Simulation summary

* P for Si in plane 5 (site 1, with 1 Ge and 3 Si as neighbours) at a contact of amorphous Ti0.62(Si,Ge)0.38 on Si0.5Ge0.5, sample 3: r²SCAN (VASP, relaxed) ΔE_seg (bulk reference) -0.663 eV, electron SBH shift -0.767 eV, extra volume due to the impurity atom -1.92 Å³
* a (10-13) grain boundary in Ru with C in hole 1 and C for its tight atom: PET-MAD (a learned potential) segregation energy normalized by the number of defects 0.0544 eV, γ_GB 0.701 J/m^2, excess free volume 0.811 angstrom
* Cu hopping along O-Si⁴⁺-O in amorphous SiO2, model B (around 56: Si-O-Si 130° and 130°) with charge +1: PET-MAD (a learned potential) site energy difference (final site minus initial site) 0.282 eV, activation barrier E_a for the diffusion jump 0.288 eV
* Si migration pathway Si³⁺–O–Si⁴⁺ (across 13, θ(Si–O–Si) = 136°) in structure C of the Si(110)–SiO2 interface at strain ε = +3.2%: HSE06 (VASP, on relaxed structures) formation energy referenced to the atom in crystalline Si 2.49 eV, site energy difference (final site minus initial site) 0.073 eV
* O* on strained Ir(111) (ε = +4%): BEEF-vdW (VASP, free layers: 2, layers: 4) O adatom adsorption energy (1/4 ML) -1.90 eV, change in surface work function upon adsorption of 1/4 ML 0.03 eV, ν_⊥(O) at 1/4 ML 406 cm^-1
* B hopping along Si⁰-Ge(for Si³⁺)-N(for O) at a Si(110)/SiO2 interface, model A (entry 1: Si-Si 2.33 Å, Si-O-Si 125°): PET-MAD (a learned potential) site energy difference (final site minus initial site) -2.74 eV, activation barrier E_a for the diffusion jump 0.401 eV
* adsorbed oxygen on a single-layer Ti skin on Re(0001): PET-MAD (a learned potential) O adatom adsorption energy (1/4 ML) -6.39 eV, adsorption energy E_ads of the O added between 1/4 and 1/2 ML -6.47 eV, E_ads(O) from 1/2 to 1 ML -5.81 eV, ν_⊥(O) at 1/4 ML 523 cm^-1
* oxygen on +3.6%-strained Ni_ML/Cu/Co(0001): r²SCAN (our DFT code) O adatom adsorption energy (1/4 ML) -3.00 eV, adsorption energy E_ads of the O added between 1/4 and 1/2 ML -2.02 eV, E_ads(O) from 1/2 to 1 ML -0.552 eV, ν_⊥(O) at 1/4 ML 478 cm^-1
* Sb migration along the Si⁰-Si³⁺-O path at the Si(001)/SiO2 interface under +0.4% strain (model B, entry 5, Si-Si bond length 2.34 Å, Si-O-Si bond angle 137°): DFT-HSE06 formation energy referenced to the atom in crystalline Si 1.30 eV, site energy difference (final site minus initial site) 0.943 eV, activation barrier E_a for the diffusion jump 1.66 eV
* In in a film-side void at the interface of amorphous Ti0.33(Si,Ge)0.67 on Si0.5Ge0.5 (sample 1, site 1, coordinated by 4 Ge and 3 Si): PET-MAD (a learned potential, unrelaxed) ΔE_seg (bulk reference) 0.0937 eV
* S migration along O–Si⁴⁺–O at the Si(001)/SiO2 interface (model A, site 10, Si–O–Si angles 134° and 118°): PET-MAD (a learned potential) formation energy referenced to the atom in crystalline Si 1.91 eV, activation barrier E_a for the diffusion jump 1.13 eV
* boron dopant replacing silicon at site 4 of atomic plane 4 (coordinated by 4 Si) at the interface between silicon and amorphous Ti0.50Si0.50, sample 9: HSE06 + spin-orbit coupling ΔE_seg (bulk reference) -1.10 eV, electron SBH shift 0.573 eV
* selenium dopant replacing silicon at site 2 of atomic plane 2 (coordinated by 4 Si) at the interface between silicon and amorphous Ti0.50Si0.50, sample 10: PET-MAD (a learned potential, unrelaxed) ΔE_seg (bulk reference) -0.491 eV
* Pb diffusion via the O–Si⁴⁺–O path around site 8 (∠Si–O–Si = 129° and 153°) in Si(110)/SiO2 interface model A at a strain of +4.0%: HSE06 (CP2K, on relaxed structures) formation energy referenced to the atom in crystalline Si 1.89 eV, site energy difference (final site minus initial site) -0.703 eV
* gallium dopant replacing silicon at site 1 of atomic plane 3 (coordinated by 4 Si) at the interface between silicon and amorphous Ti0.50Si0.50, sample 1: a tunnelling model on r²SCAN (VASP, relaxed) log10 of the specific contact resistance in Ω cm² -8.91
* Ga for Ge in the film (site 3, with 4 Ti, 2 Ge and 1 Si as neighbours) at a contact of amorphous Ti0.50(Si,Ge)0.50 on Si0.5Ge0.5, sample 4: a tunnelling model on HSE06 (our DFT code, unrelaxed) log10 of the specific contact resistance in Ω cm² -8.85